Calculated properties

Within ωB97X-D3(BJ), gaseous Ta(OEt)5⁺ (doublet, cation of: pentaethoxotantalum) is found to have a shortest center-to-ligand Ta-O distance of 1.841 Å, a largest Ta–O separation between centre and ligand of 2.316 Å, a smallest O–Ta–O bond angle of 77 ° and a maximum O-Ta-O angle of 178 °. gaseous TaO(OMe)3 (name: trimethoxooxotantalum) was studied in ωB97X-D3(BJ), where its shortest center-to-ligand Ta-O distance equals 1.726 Å, its largest Ta–O separation between centre and ligand equals 1.900 Å, its smallest O–Ta–O bond angle equals 108 ° and its maximum O-Ta-O angle equals 111 °. lithium metatantalate (#161) (LiNbO$_{3}$-type, uniaxial tension along [0001], other stress components relaxed) was studied in r²SCAN (remark: past the first instability in r2SCAN), where its min. Ta-O distance at max. stress (neighbors defined at zero strain) equals 1.86 Å, its length of the longest original Ta–O bond at the stress maximum equals 2.37 Å, its min. Li-O distance at max. stress (neighbors defined at zero strain) equals 1.98 Å and its length of the longest original Li–O bond at the stress maximum equals 2.58 Å.